Calculated properties

1. gas-phase dissociative electron attachment e⁻ + TeCl(NEtMe) → Te(NEtMe) + Cl⁻: ωB97M-V//ωB97X-D3(BJ) (remark: not checked against measurements) 0 K thermochemical limit for the reaction -0.84 eV
2. non-crystalline In–Ga–Zn oxide with [In]:[Ga]:[Zn] = 1:1:4, O atom (bonded to 3 Zn; to 1 In and 3 Zn without the defect; 2.39 Å from the defect) at interstitial H (charge -1; as a hydroxyl; nearest metals In at 2.4 Å, Zn at 2.5 Å, In at 2.6 Å, Zn at 2.6 Å and Ga at 3.5 Å): LAK on r2SCAN geometries (remark: such values missed their lab check; a learned potential made the glass; it may ionize in a larger cell; metals trap two of the electrons, and in HSE06 such forms are almost never as stable as charge +1; the sign means little, as η is near 1) ¹⁷O QCC (C_Q) 2.24 MHz
3. elementary step NiI* → Ni* + I* on the (110) surface of NiAl with mixed Al/Ni termination: harmonic transition-state theory on rev-vdW-DF2 (remark: this method missed its lab check on barriers) log10(kf/s⁻¹) at 200 °C 8.1, log10(kf/s⁻¹) at 300 °C 8.8, log10(kf/s⁻¹) at 400 °C 9.4, base-10 logarithm of the per-site reverse rate constant in s⁻¹ at 300 °C and unit coverages 10.2
4. the reaction SiH3SiH2SiH2* → SiH3SiH2* + SiH2* on Si-terminated Mo3Si(110): r2SCAN+rVV10//rev-vdW-DF2 (remark: the same calculation in rev-vdW-DF2 missed its lab check; an adsorbate has partly split; further bonds break past the saddle) activation energy from the adsorbed reactant 0.24 eV
5. monoclinic (P21/c) ZrO2 with Ge on 6.25% of the cation sites and uncompensated vacancies on 3.12% of the O sites, stress-free, one quasi-random Zr30Ge2O62 cell: PBEsol (remark: not checked against measurements) energy referenced to the polar Pca21 structure -35.6 meV per formula unit
6. EtSH adsorbed on bare monoclinic WO3(001), coverage 0.92 per nm², intact: r2SCAN+rVV10 shortest S(adsorbate)-W(surface) bond length 2.80 Å
7. polar orthorhombic (Pca21) ZrO₂ with Al on 12.5% of the cation sites and compensating vacancies on 3.12% of the O sites, with the dopants filling adjacent cation planes in turn, normal to the polar phase's b axis, supercell of Zr₂₈Al₄O₆₂, σij = 0 for all components: r2SCAN+rVV10 (remark: the polar phase is strongly distorted) crystal density 5.713 g/cc, effective polar vibrational mode frequency 246 cm-1
8. amorphous indium gallium oxide with an atomic In:Ga ratio of 1:1, In atom (neighbours O at 2.03, 2.06, 2.06 and 2.09 Å; nearest metal Ga at 3.25 Å; 2.54 Å from the defect) at interstitial H (charge 0; as H on metal; nearest metals In at 1.9 Å, Ga at 2.3 Å, In at 2.5 Å, Ga at 2.9 Å and In at 3.1 Å): HSE06 on r2SCAN geometries (remark: a learned potential made the glass; the structure isn't a minimum in HSE06; this method's Ga and In couplings were 30 to 70% too small in two measured radicals; the isotropic part lacks core polarization; this form is never the stable one in HSE06) isotropic hyperfine constant A_iso of ¹¹⁵In -96.0 MHz, ¹¹⁵In hyperfine interaction along the principal axis of weakest coupling -93.0 MHz, intermediate-magnitude principal value of the ¹¹⁵In hyperfine tensor -95.0 MHz, principal value of A(¹¹⁵In) with the largest magnitude -101 MHz
9. amorphous In-Ga-Zn oxide (In:Ga:Zn = 2:1:2), O atom (bonded to 3 In and 1 Ga; 3.33 Å from the defect) at an O vacancy (charge +2; the missing O was bonded to 2 In and 1 Zn; nearest metals In at 2.1 Å, In at 2.4 Å, Zn at 2.7 Å, Ga at 3.1 Å and Zn at 3.4 Å): LAK on r2SCAN geometries (remark: such values missed their lab check; a learned potential made the glass) ¹⁷O QCC (C_Q) -1.21 MHz
10. N_O defect in a-Ga-Zn-O (Ga/Zn = 1/5), O site, originally CN = 3 with r(O–Zn) = 1.88, 1.90 Å and r(O–Ga) = 1.98 Å: DD-PBE0 (remark: a learned potential made the glass; not checked against measurements, and a related check on crystals missed; a single hole may be bound too weakly; one site in one model; includes a lasting rearrangement of the glass) (+/0) level's depth below the conduction band minimum 0.93 eV, (0/-) level's depth below the conduction band minimum 1.15 eV, (+/0) level relative to the valence band maximum 2.70 eV, (0/-) level relative to the valence band maximum 2.48 eV
11. amorphous HfO₂ with 6.7 OH/nm², reaction [C6H6N]* + HfI4 → I* + [C6H6N]HfI3 at a full inhibitor layer of aniline (bound by aniline + OH* → C6H6N* + H2O; 4.2 per nm²), less one molecule per cell,, 10 Pa gas pressure, 1.19 nm² cell: transition-state theory on HSE06-D3(BJ)//r2SCAN+rVV10 (remark: not checked against measurements; from a constrained structure, not a true saddle; one patch of a glass that a learned potential made; the constraint may raise the top; with estimated vibrations) Arrhenius activation energy for reaction from the adsorbed state (250 °C) 0.79 eV, log10 of the first-order rate constant for reaction of the adsorbed species, in s⁻¹, at 250 °C 4.6, lg of the reactive collision probability at the surface at 250 °C -3.7
12. beta-silicon nitride, Pd_Si defect: r2SCAN with HSE06 band edges (remark: such peaks were too low in GaN) luminescence band maximum for radiative capture of a hole by the defect with charge -2 2.29 eV